Formula, Symmetry, Case, Method, Remark, Specific surface energy [J/m2]
Zr3InC2Sb, R3m, (0001) surface, GGA-PBEsol, -, 0.40
Ag15 B8 Cu1 Ga8 O32, C2, (100) facet, r²SCAN, -, 1.36
YAgF4, Cm, (010) surface, r²SCAN, -, 0.96
Fe7Cu2, Fmmm, (001) surface, r²SCAN, -, 1.75
B1 O1 Sc2, Cmcm, (150) facet, r²SCAN, -, 1.63
Ba1 Be2 N2, I4/mcm, (001) facet, r2SCAN+rVV10, -, 1.01
Be3 Cd2 S1 Se4, P1, (210) facet, r2SCAN+rVV10, -, 0.54
Cu1 Ge2 Hf3 In1 Pt2, P3m1, (11-20) facet, r²SCAN, -, 2.08
O4 Ru1 Ta1, I4_1md, (112) facet, r²SCAN, -, 1.60
Mg1 O2 Rb2, Ibam, (121) facet, r2SCAN+rVV10, -, 0.57
Ca1 Ni8 Zn4, I4/mmm, "(310) facet, NM calculation", r²SCAN, -, 1.69
Au1 La1 Pt1 Sn2, P2_1/m, (101) facet, r²SCAN, -, 1.01
cubic Nd2O3, -, (111) facet, r²SCAN, -, 0.92
Li2 Mg1 Sb1 Se4 Tl1, P6_3mc, (0001) facet, r2SCAN+rVV10, may be polar, 0.44
Ac2Te2O7, Fd-3m, (331) surface, r²SCAN, perhaps lowered by a distortion, 0.23
Ge6 La5 Th3, Amm2, (100) facet, r²SCAN, -, 0.88
S3 Ti1, P2_1/m, (102) facet, r2SCAN+rVV10, -, 0.31
Cu3 Nb2 O12 Ti2, Pn-3, (210) facet, r2SCAN+U, may be polar, 1.35
Au1 Ca3, Pnma, (031) facet, r²SCAN, -, 0.53
Mo1 O28 Si8 Y7, P1, (110) facet, r²SCAN, -, 1.20
Co3 Ga1 Ta2, P6_3/mmc, (11-20) facet, r²SCAN, -, 2.56
TiTa3Si2, F222, (133) surface, r²SCAN, -, 2.59
Ir2 Sb1 Zn2, Pcca, (021) facet, r²SCAN, -, 1.24
Mg3 S1 Se2, Cmc2_1, (110) facet, r2SCAN+rVV10, -, 0.64